Simulation summary

La₂O₉Si₃ [No. 176] / DFT-r2SCAN / average on-site force constant of La 188 N/m / average on-site force constant of Si 742 N/m / average on-site force constant of O 307 N/m